Calculated properties

[r2SCAN meta-GGA] C15 TaV2 in Fd-3m: mass per unit volume = 10.50 g/cm³, cohesive energy (E_coh) = 5.89 eV per atom, total DOS at the Fermi energy = 1.716 per eV per atom